Computed values

A C atom (bonded to 3 H and C; one of 2 alike) of intact adsorbed AlMe2(OiPr) on bare monoclinic ZrO2(-111) (coverage 0.75 per nm²) was studied in r2SCAN on r2SCAN+rVV10 geometries, where its net Bader charge of the carbon atom in the ground state equals -0.01 e, its Bader charge on C in the core-hole state, including the charge of the hole equals -1.12 e, its Bader electrons gained by the adsorbate upon core-hole creation (overestimates the charge transfer) equals 0.11 and its max–min spread in initial-state C 1s chemical shifts among like atoms equals 0.17 eV.